r2SCAN+D3(BJ) run on Hf3PtSe8 (P1), P1 order (remark: doubtful: it includes the strain energy of another functional's geometry) finished: E_form = -1.21 eV/atom
PBEsol+SOC run on IrMn (P4/mmm, tetragonal), ε_biax = +1% in the (001) plane finished: DOS near E_F (about ±0.4 eV) = 0.991 states/eV per atom, highest spin magnetic moment among all atomic sites = 2.147 Bohr magnetons, maximum absolute local orbital moment = 0.067 Bohr magnetons
PBEsol+DMFT run on TiV2CrN4 (R3m, rhombohedral) finished: calculated bandgap energy = 0.00 eV
r2SCAN meta-GGA run on Ba2FePbO6 (Fm-3m, cubic), under 9 GPa (remark: not the ground state) finished: DOS near E_F (about ±0.2 eV) = 0.117 states/eV per atom, degree of spin polarisation around E_F = 77.74 %, highest spin magnetic moment among all atomic sites = 3.271 Bohr magnetons
HISS run on ZrTeClI (R3m, rhombohedral) finished: effective mass of electrons = 1.08 m_0
DFT (PBEsol) run on filled skutterudite EuRu4Sb12 finished: D_calc = 8.413 g/cm³, mean NN distance = 2.659 Å, cell parameter a = 9.269 Å, mean bond length between the Eu site and its 12 nearest neighbours = 3.486 Å; vs measured: a = 9.282 Å (filled skutterudite)
PET-MAD-S 1.6 (machine-learned potential) run on IrGa2 (Fm-3m, cubic) finished: G_VRH = 24.52 GPa, Hill Young's modulus E_H = 69.51 GPa, elastic tensor component C11 = 173.9 GPa, elastic tensor component C12 = 123.5 GPa, elastic tensor component C44 = 24.08 GPa, Poisson's ratio (Voigt–Reuss–Hill average) = 0.417
CHGNet 0.3.0 (machine-learned potential) run on AlO (aluminum monoxide) (Imm2, orthorhombic) (remark: doubtful: it relaxed to a cell whose proportions differ from the given one's by over 8%) finished: G_VRH = 10.47 GPa, Hill Young's modulus E_H = 30.04 GPa, Poisson's ratio (Voigt–Reuss–Hill average) = 0.435, polycrystalline longitudinal sound velocity = 6.185 km/s, v_t (polycrystal) = 2.100 km/s, θ_D from elastic constants = 288.1 K
HSE06 hybrid DFT run on Al2SiSe (R-3m, rhombohedral) finished: elastic tensor component C13 = 52.13 GPa, elastic tensor component C33 = 163.7 GPa, elastic tensor component C44 = 45.38 GPa, Poisson's ratio (Voigt–Reuss–Hill average) = 0.309, polycrystalline longitudinal sound velocity = 6.045 km/s, v_t (polycrystal) = 3.177 km/s
DFT (PBEsol) run on TiCoPtAl (F-43m, cubic), ε = +2.4% along [001], all other strain components zero finished: mean NN distance = 2.626 Å, shortest bond length from Ti to its first coordination sphere = 2.626 Å, first-shell Ti bond distance (max.) = 2.626 Å
DFT (PBEsol) run on VCrP (P-62m, hexagonal) finished: E_form = -0.76 eV/atom
v2-sregTM run on TiIr (Pm-3m, cubic), under 4 GPa finished: reflectance (589 nm) = 44.18 %, n at 589 nm = 3.788, extinction coefficient k at 589 nm = 2.054, n at 193 nm = 1.110, extinction coefficient k at 193 nm = 2.590
OFR2 run on CrRh (Pmma), +5.4% shear strain between [010] and [001] finished: DOS near E_F (about ±0.2 eV) = 1.036 states/eV per atom, average electron speed at the Fermi level = 3.381 10⁵ m/s, strain energy = 12.93 meV/atom, τ = 6.018 GPa
HSE06 hybrid DFT run on Pt2AgAuGa4 (Pm, monoclinic), ε_biax = -1% in the (010) plane finished: volume = 16.8 Å³/atom
r2SCAN meta-GGA run on Pb3HgS4 (P1, triclinic) finished: effective mass of electrons = 0.29 m_0
PET-OMat-S (machine-learned potential) run on La3ScBiSb3 (Amm2) finished: G_VRH = 24.60 GPa, Hill Young's modulus E_H = 63.68 GPa, Poisson's ratio (Voigt–Reuss–Hill average) = 0.294, polycrystalline longitudinal sound velocity = 3.608 km/s, v_t (polycrystal) = 1.948 km/s, θ_D from elastic constants = 201.5 K
r2SCAN meta-GGA run on Au2ZnSiSe4 (Pmn2_1, orthorhombic), uniaxial [001] strain of -1% finished: effective mass of electrons = 0.43 m_0
DFT (PBEsol) run on SmCuGe (P4/nmm, tetragonal) (remark: not the ground state) finished: D_calc = 8.080 g/cm³, mean NN distance = 2.670 Å, cell parameter a = 4.197 Å, length of lattice vector c = 6.685 Å, mean bond length between the Cu site and its 4 nearest neighbours = 2.495 Å
SevenNet-l3i5 (machine-learned potential) run on ScTi2Fe3 (P4/mmm, tetragonal) finished: volume = 13.6 Å³/atom
r2SCAN+rVV10 run on CO2 (Cmce) finished: D_calc = 1.808 g/cm³, mean NN distance = 1.161 Å, shortest bond length from C to its first coordination sphere = 1.161 Å, first-shell C bond distance (max.) = 1.161 Å; vs measured: CO2 (solid, Pa-3): density = 1.56 g/cm³ (solid)
r2SCAN+D4 run on Mg4CdZnS6 (P2/m, monoclinic) finished: volume = 17.7 Å³/atom
PET-OMat-S (machine-learned potential) run on LaKSeTe (R3m, rhombohedral), constrained to the LaTlSeTe lattice finished: elastic tensor component C44 = 17.46 GPa, Poisson's ratio (Voigt–Reuss–Hill average) = 0.258, polycrystalline longitudinal sound velocity = 3.416 km/s, v_t (polycrystal) = 1.951 km/s, θ_D from elastic constants = 196.2 K
GLLB-SC run on B3 beryllium selenide, ε_biax = -2% in the (111) plane finished: calculated min. direct gap = 5.909 eV; vs measured: unstrained BeSe (zincblende, F-43m): smallest direct gap = 5.5 eV (direct gap at zone centre)
MACE-MPA-0 (machine-learned potential) run on Co3GaC (Pm-3m, cubic) finished: lowest ω_opt(Γ) (< 0 if imaginary) = 100.2 cm⁻¹